First-principles data

1. ordered W0.5Mo0.5S1.75Se0.25 (P3m1), biaxially strained by -1.5% in the (0001) plane: PBE+D3(BJ) a 3.118 Å, c 24.50 Å, ρ 6.947 g cm⁻³, average nearest-neighbor distance 2.405 Å, shortest center-to-vertex distance in the S coordination polyhedron 2.384 Å, longest S–neighbour distance in the first coordination sphere 2.401 Å
2. SrSeS (Cc), in the BaSeS lattice: DFT (LDA) softest optical mode frequency at q = 0 (negative if unstable) 51.86 cm-1